Simulation summary

At the DFT-r2SCAN level, Sc2CoAl4Si2 [I4/mmm, no. 139] shows a temperature coefficient of resistivity at 300 K of 0.40 % per K, a 77 K resistivity of 1.7 uOhm cm, an electrical resistivity ρ at 300 K of a 8 nm wire oriented along the most favourable of the three axes of 34 uOhm cm, a current-weighted carrier mean free path ℓ (300 K) of 14 nm, a Drude momentum relaxation time at 300 K of 26 fs and an electronic contribution to the thermal conductivity at 300 K (Wiedemann–Franz law) of 36 W m⁻¹ K⁻¹.